Calculations on the reaction O-SiH(NMe2)2* + NH2 → O-Si(NMe2)2* + NH3 (hydrogen abstraction by a radical; following O-H* + SiH(NMe2)3 → O-SiH(NMe2)2* + HNMe2; the grafted Si is bonded to one O of the surface) on OH-terminated α-cristobalite SiO$_{2}$(101) with 4.9 OH nm⁻² as single silanols (A$_{cell}$ = 1.63 nm²) with transition-state theory on HSE06-D3(BJ)//r²SCAN+rVV10 with a CCSD(T) cluster correction (remark: not checked against measurements; depends by tenths of an eV on whether the radical is hydrogen-bonded; depends on whether the radical takes a hydrogen bond) yield a log10 k for the surface reaction of the adsorbed reactant (k in s⁻¹, 300 °C) of 10.6 and a log10 k for the surface reaction of the adsorbed reactant (k in s⁻¹, 400 °C) of 10.8.